DFT results

We ran PET-OMat-S (machine-learned potential) on Sn2Ge5C in P3m1 (remark: without LO-TO splitting) and found that its top zone-centre optical mode is 509 cm⁻¹.